First-principles data

Crystal	Space group	System	Theory	Result
Cu5Hg	Cmmm, No. 65	-	LDA	density of electronic states g(E) within roughly 0.2 eV on either side of the Fermi level 0.284 states/eV per atom
SrPdNiBiSb	P4/nmm, No. 129	-	SG4	density of electronic states g(E) within roughly 0.2 eV on either side of the Fermi level 0.536 states/eV per atom
Sc4CoAg3	P4/mmm	+3.6% uniaxial strain along [001]	EV93	density of electronic states g(E) within roughly 0.2 eV on either side of the Fermi level 0.839 states/eV per atom; spin polarization near EF 2.77 %; max. atomic spin moment ms 0.935 μB
La4CuAg2In	R-3m, No. 166	-	PBEsol	density of electronic states g(E) within roughly 0.2 eV on either side of the Fermi level 1.010 states/eV per atom